Calculated properties

| compound | space group | case | method | remark | isotropic ¹⁷⁷Hf hyperfine coupling a [MHz] | axial ¹⁷⁷Hf hyperfine coupling b (A∥ = a + 2b) [MHz] |
|---|---|---|---|---|---|---|
| monoclinic hafnium oxide | P21/c, monoclinic | Cu-Sr pair (Cu_i–Sr_Hf), charge +2, spin 1/2, about C1 symmetry, nucleus: Hf with 7 O at 2.01 to 2.45 Å, 2.04 Å from the atom with the most spin | PBEsol on HSE06 geometries | the isotropic part lacks core polarization | -16.1 | -0.77 |